Computed values

When S7 Sn3 Ta1 Te1 [P3m1] is calculated with r2SCAN+D3(BJ), the calculated density is 5.450 g/cm3, the mean nearest-neighbour distance is 2.617 angstrom, the unit-cell parameter a is 3.503 angstrom, the c-axis lattice parameter is 25.50 angstrom and the avg. NN distance at the Sn site (6 neighbors) is 2.691 angstrom.
We ran GGA-PBEsol on Rh4CuAl5 [P4/mmm] and found that its volume is 13 Å³ per atom.
When β-dialuminium titanium pentaoxide (uniaxially strained by +1% along [001]) is calculated with GGA-PBEsol, the reciprocal of the direction-averaged inverse hole effective mass is 1.048 m_e, the strain-induced change in total energy is 0.639 meV atom⁻¹ and the σ_uniaxial (tensile > 0) is 2.238 GPa.
We ran HSE on Mg2 Pb3 S3 Se2 [Imm2] and found that its formation enthalpy is -0.9 eV/atom.
When La2CuO4 (lanthanum copper oxide) [Cmce] ((001) plane strained biaxially by +1.5%) is calculated with r²SCAN, the D(E) averaged from about 0.4 eV below to about 0.4 eV above EF is 0.139 states/eV per atom, the strain-induced change in total energy is 3.906 meV atom⁻¹ and the average of the two in-plane principal stresses (tension taken as positive) is 3.180 GPa.
When C6H8Cl2N2Pt [P2/c] is calculated with HSE12s+SOC, the electron effective mass m* is 1.35 m_e.
We ran vdW-DF2 on As1 Cd2 Sb3 Sn2 [C2] and found that its formation enthalpy is -0.1 eV/atom.
We ran PET-MAD-S 1.6+D3(BJ) (machine-learned potential) on Ta2Se5 [Pmmn] (-2% biaxial strain in the (001) plane) and found that its strain-induced change in total energy is 5.941 meV atom⁻¹ and its average of the two in-plane principal stresses (tension taken as positive) is -1.454 GPa.
We ran DFT-LDA on Au6 In1 Sb1 [Pmm2] (uniaxial [100] strain of +3%, laterally clamped) (remark: doubtful: the k-mesh, or the interpolation on it, may be too coarse) and found that its D(E) averaged from about 0.2 eV below to about 0.2 eV above EF is 0.313 states/eV per atom.
We ran r²SCAN on a 2D form of Cl2 Nb1 Se2 and found that its electron affinity (EA) is 4.1 eV.
We ran GGA-PBEsol on MnTiVSe4 [Cm] (spins up-down-up-down) and found that its magnetic moment is 0.0 Bohr magnetons per atom.
We ran HSE on Fe3 Ni2 [P4/mmm] (remark: doubtful: it relaxed to a cell whose proportions differ from the given one's by over 8%) and found that its volume is 12 Å³ per atom.